We ran r²SCAN+rVV10 on TiCd14Se16 [#111] and found that its enthalpy of formation is -0.75 eV per atom. When AlFeW10 [#156] is calculated with r2SCAN, the enthalpy of formation is 0.05 eV per atom. When WZnSr2O6 [#14] is calculated with r2SCAN, the enthalpy of formation is -2.71 eV per atom. We ran r2SCAN on Sn9Ti3O16 [#21] and found that its mass per unit volume is 5.54 g/cm^3, its formation energy with respect to competing phases is 35 meV atom⁻¹ and its cohesion energy is 5.21 eV per atom. When the (201) face of Ga4Be4SbAs3Te4 [#17] is calculated with r²SCAN+rVV10, the surface formation energy is 0.71 J/m2. We ran r2SCAN on the (001) face of Ga5Os2Si [#69] and found that its work function Φ is 3.90 eV. When the (151) face of Cr5B6 [#65] is calculated with r2SCAN, the surface formation energy is 2.76 J/m2. We ran r2SCAN on Ti9N10 [#166] and found that its V/N is 9.5 Å^3/atom.